- Sb8Te3 (R-3m, rhombohedral): r²SCAN+rVV10, with independent particles 193 nm k value of the film 1.58, film n at 193 nm 1.01
- Bi3Se4 (R-3m, rhombohedral), (0001) slab: r²SCAN+rVV10 electron work function 4.67 eV
- Cu2BeSiTe4 (I-4, tetragonal): r²SCAN+rVV10 volumetric mass density 5.67 g/cm3, formation energy with respect to competing phases 6 meV/atom, cohesive energy 3.57 eV per atom
- ilmenite NiTiO3 (R-3): DFT-r2SCAN volumetric mass density 5.13 g/cm3, formation energy with respect to competing phases -7 meV/atom, cohesive energy 6.05 eV per atom [experiment: density = 5.08 g/cm³]
- Y5GaSn2 (I4/mcm): DFT-r2SCAN bulk modulus B 62 GPa
- ScSb3S6 (R-3, rhombohedral), (10-11) slab: r²SCAN+rVV10 specific surface energy 0.38 J/m^2
- chalcopyrite magnesium germanium diarsenide: Meep, on r²SCAN with the gap of HSE06 efficiency η of a metalens zone (λ = 365 nm) 11.7 %
- Bi2Si3O9 (P63/m): DFT-HSE06 ΔEf -2.32 eV per atom
- Ba2PtCu (R3m, rhombohedral): optB86b-vdW volume 35.2 A^3/atom
- Sc7Au2Te2 (Imm2, orthorhombic): Boltzmann equation in the hybrid HSE06 (remark: without scattering by electrons; metallic, and in good metals electrons carry most of the heat; the lattice part leaves out scattering by electrons, so may be too high) HSE06 anisotropy ratio (max/min) of the lattice thermal conductivity at 300 K 1.2, κL along the lowest-κL direction (HSE06, 300 K) 1.68 W/mK, mean phonon thermal conductivity at 300 K from Boltzmann transport with the HSE06 hybrid functional 1.88 W/mK
- Bi2In4S9 (P-3c1, trigonal): DFT-r2SCAN r2SCAN phonon thermal conductivity in the a direction at 300 K from Boltzmann transport theory 1.47 W/mK, component of the lattice thermal conductivity tensor along b at 300 K (DFT-r2SCAN, BTE) 1.47 W/mK, κL,c(300 K) from DFT (r2SCAN) + phonon BTE 2.01 W/mK, thermal-conductivity-weighted median phonon mean free path at 300 K from r2SCAN BTE calculations 36.3 nm, isotopically pure average lattice thermal conductivity at 300 K (r2SCAN, BTE) 1.66 W/mK, 4-phonon to total scattering rate ratio for heat-carrying modes (phonon BTE, r2SCAN, 300 K) 7.9 %
- antimony oxysulfide (Sb2OS2) (P4/nmm, tetragonal): HSE06+D3 ΔEf -0.58 eV per atom